Computed values

formula  case  functional  remark  surface stress σ_s parallel to the 5.09 Å side of the cell (+ tensile, − compressive) [N/m]  surface stress perpendicular to the 5.09 Å cell edge (tensile positive) [N/m]  absolute shear surface stress along the 5.09 Å lattice vector [N/m]
unsupported 6-cation-layer HfO₂ (010) slab cleaved from the monoclinic P21/c phase  2 HF(ads) per side per cell, cell area 26 Å²  r2SCAN+rVV10  not checked against measurements  -1.11  -1.24  0.48